DFT results

Fe₂AlSi (No. 123), (1 1 0)-oriented surface, 11.8-Å-thick slab
functional: LDA
density of states within about 0.2 eV of the Fermi level: 0.882 states/eV per atom
spin polarisation near the Fermi level: -37.36 %
largest spin moment on one atom: 1.408 μB